Computed values

* clean Pt(111) surface, one impact of a neutral 14.3 eV Xe atom, incident angle 45° (0° = normal), undeflected path 1.84 Å from one Pt and 1.91 Å from a second, both in the topmost layer, sample at 0 K: r2SCAN molecular dynamics (remark: not checked against measurements; one trajectory, not a mean) number of the slab's bonds left broken 0.00
* bare monoclinic HfO2(-111), one impact of a neutral 15 eV Ar atom, incident along the normal, aimed at a point 0.1 Å from the highest atom, which is O, on a line that passes 0.10 Å from O at the top and 1.82 Å from Hf 0.9 Å below the top, slab at 0 K: r2SCAN molecular dynamics (remark: not checked against measurements; one trajectory, not a mean) number of the slab's bonds left broken (between the atoms that remain, after relaxing) 2, number of new bonds in the slab (between the atoms that remain, after relaxing) 4
* amorphous SiO2 surface with a free OH density of 1.4 nm⁻², one impact of a neutral 25 eV Ar atom, incident along the normal, aimed at a point 0.1 Å from the highest Si atom, on a line that passes 1.28 Å from O at the top and 1.96 Å from H 0.1 Å above the top, slab at 0 K: r2SCAN molecular dynamics (remark: not checked against measurements; a longer run might end differently; one trajectory, not a mean; a learned potential made the glass) number of the slab's bonds left broken 0.00